Calculated properties

| compound | symmetry | method | result | experiment |
|---|---|---|---|---|
| chalcopyrite CdGeP2 | I-42d | DFT-r2SCAN | ρ 4.57 g/cm³; formation energy with respect to competing phases -18 meV/atom; cohesion energy 3.10 eV atom⁻¹ | density 4.48 g/cm³ (chalcopyrite) |
| Th3Sb4 | I-43d | DFT-r2SCAN | ρ 9.27 g/cm³; formation energy with respect to competing phases -88 meV/atom; cohesion energy 5.11 eV atom⁻¹ | - |
| V₄CeO₁₂ | Pbcn | DFT-r2SCAN | ρ 3.07 g/cm³; formation energy with respect to competing phases 32 meV/atom; cohesion energy 6.02 eV atom⁻¹ | - |
| Ti₇O₉N₂ | C2/m | DFT-r2SCAN | ρ 4.32 g/cm³; formation energy with respect to competing phases 94 meV/atom; cohesion energy 6.66 eV atom⁻¹; DOS at the Fermi level 0.24 per eV per atom | - |
| PbRb₂Ge | C2 | r2SCAN+rVV10 | ρ 4.72 g/cm³; formation energy with respect to competing phases 23 meV/atom; cohesion energy 2.50 eV atom⁻¹ | - |
| wurtzite AlAs | P63mc | DFT-r2SCAN | ρ 3.70 g/cm³; formation energy with respect to competing phases 6 meV/atom; cohesion energy 3.85 eV atom⁻¹ | AlAs (F-43m): cohesive energy 3.78 eV per atom (bulk 3D crystal); AlAs (cubic, F-43m): density 3.76 g/cm³ (300 K) |
| Nb₁₅Si₄N₂₁ | P6̄m2 | DFT-r2SCAN | ρ 6.92 g/cm³ | - |
| BaGeSe₂ | Cc | r2SCAN+rVV10 | ρ 5.18 g/cm³; formation energy with respect to competing phases 131 meV/atom; cohesion energy 4.20 eV atom⁻¹ | - |
| tetragonal CuSrO₂ | - | r2SCAN+U | ρ 5.76 g/cm³; formation energy with respect to competing phases 11 meV/atom | CuSrO2 (Cmcm): density 5.32 g/cm³ (single crystal, X-ray density) |
| In₁₀CdCo₅ | P2/m | DFT-r2SCAN | ρ 8.18 g/cm³; formation energy with respect to competing phases 46 meV/atom; cohesion energy 3.01 eV atom⁻¹ | - |
| Nb₉TaO | P4/mmm | DFT-r2SCAN | ρ 9.25 g/cm³; formation energy with respect to competing phases 120 meV/atom; cohesion energy 6.53 eV atom⁻¹; DOS at the Fermi level 0.99 per eV per atom | - |
| Ga₂Ca₂NaN₂F | I4/mmm | DFT-r2SCAN | ρ 3.95 g/cm³; formation energy with respect to competing phases 47 meV/atom; cohesion energy 4.01 eV atom⁻¹; DOS at the Fermi level 0.10 per eV per atom | - |
| BeLiSb | P6₃mc | r2SCAN+rVV10 | ρ 4.53 g/cm³; formation energy with respect to competing phases 13 meV/atom; cohesion energy 3.09 eV atom⁻¹ | - |
| Ir₂Ru | P6₃/mmc | r2SCAN+rVV10 | ρ 19.39 g/cm³; formation energy with respect to competing phases 24 meV/atom; cohesion energy 7.31 eV atom⁻¹; DOS at the Fermi level 0.85 per eV per atom | - |
| SnHgSrBa | Amm2 | DFT-r2SCAN | ρ 6.06 g/cm³; formation energy with respect to competing phases 102 meV/atom; cohesion energy 2.54 eV atom⁻¹; DOS at the Fermi level 0.94 per eV per atom | - |
| NiO₂ | Pbcn | DFT-r2SCAN | ρ 5.90 g/cm³; cohesion energy 4.23 eV atom⁻¹; DOS at the Fermi level 0.216 per eV per atom | - |
| Zn₂Cu₃Ni | P4/mmm | revTPSS | ρ 9.04 g/cm³; DOS at the Fermi level 0.30 per eV per atom | - |
| MoVCaSrO₆ | P4₂ | DFT-r2SCAN | ρ 5.25 g/cm³; formation energy with respect to competing phases 13 meV/atom; cohesion energy 5.97 eV atom⁻¹ | - |
| PtSi₂ | Cmce | rev-vdW-DF2 | ρ 8.84 g/cm³; formation energy with respect to competing phases 27 meV/atom; DOS at the Fermi level 0.20 per eV per atom | - |
| AcTe₃ | Cmcm | r2SCAN+rVV10 | ρ 7.38 g/cm³; formation energy with respect to competing phases 11 meV/atom; cohesion energy 4.09 eV atom⁻¹; DOS at the Fermi level 0.20 per eV per atom | - |
| ordered CaIn₀.₅Ga₀.₅ | Fm3̄m | DFT-PBEsol | ρ 4.30 g/cm³; formation energy with respect to competing phases 31 meV/atom; DOS at the Fermi level 0.45 per eV per atom | - |
| CoCdTb₁₁Ge₈Si₃O₄₀F₂ | P3̄m1 | DFT-r2SCAN | ρ 7.50 g/cm³; formation energy with respect to competing phases 92 meV/atom | - |
| Ti | R3̄m | r2SCAN+D4 | ρ 4.60 g/cm³; formation energy with respect to competing phases 63 meV/atom; DOS at the Fermi level 1.18 per eV per atom | Ti (hexagonal, P63/mmc): density 4.54 g/cm³ |
| MnLi₂F₆ | R3 | r2SCAN+U | ρ 3.18 g/cm³; formation energy with respect to competing phases 29 meV/atom | - |